First-principles data

Within PBE+D3(BJ), a two-dimensional crystal of Li₄OI₂ (I4/mmm, tetragonal) (3 layers) is found to have a mean distance to the nearest neighbour of 2.188 Å, a height between the outermost atoms of 19.81 Å and a mean spacing of the layers of 7.537 Å. Within DFT-PBEsol, Mo₃CrCN₃ (P3m1, trigonal) is found to have a density of states within about 0.4 eV of the Fermi level of 0.458 states/eV per atom. Sn₂SSe (P2₁/m, monoclinic) was studied in rev-vdW-DF2, where its lattice constant a equals 4.411 Å, its lattice constant b equals 4.112 Å, its lattice constant c equals 11.45 Å, its density equals 5.571 g/cm³, its mean distance to the nearest neighbour equals 2.700 Å and its β of the conventional cell equals 90.02 °. The (100) surface of Al3NAs2 (I-4m2) (9.4 Å film) was studied in HSE06@PBE, where its computed smallest direct gap equals 1.185 eV. The (11-20) surface of InAlNSb (P3m1, trigonal) (3.9 Å film) was studied in optB88-vdW, where its electron affinity equals 3.8 eV. Within DFT-PBE, the (010) surface of Ge₂SiN₄ (P2₁/m, monoclinic) (4.6 Å film) is found to have an electron affinity of 5.5 eV. The (010) surface of Cs₂O₆BrCl (Cm, monoclinic) (12.8 Å film) was studied in DFT-PBEsol, where its ionization potential equals 6.5 eV. In experiments on Ta2O5 (phase not stated), the band gap is 4.0 eV (n-type). The (010) surface of Ta2O5 (Cmmm) (6.4 Å film) was studied in HSE06@PBE, where its computed band gap equals 3.8 eV.